Calculated properties

| Compound | Space group | Case | Theory | Shortest interatomic distance from Ge in the bulk crystal (charge state +1) [angstrom] | Löwdin charge of Ge in the bulk, charge state +1 [e] |
|---|---|---|---|---|---|
| cubic InP | F-43m | Ge on In's site at the In core of the 30° Shockley partial, Burgers vector 1/6⟨112⟩, line along ⟨110⟩, glide plane (111), core structure: glide set, with its core atoms paired along the line, one defect per 16.7 Å of line | r²SCAN | 2.38 | 0.35 |
| GaAs | F-43m | Ge on Ga's site at the As core of the perfect 60° dislocation, Burgers vector 1/2⟨110⟩, line along ⟨110⟩, glide plane (111), core structure: glide set, with a 5/7 ring and a single period, one defect per 16.0 Å of line | r²SCAN | 2.46 | 0.25 |